Na2AgSbBr6 (space group R3), neutral vacancy on the bromine sublattice (V(Br)) (site 2 of 2), calculated in a cell of 30 atoms by mTASK -> net spin magnetic moment per cell 1 Bohr magnetons, largest local magnetic moment (spin contribution) 0.396 Bohr magnetons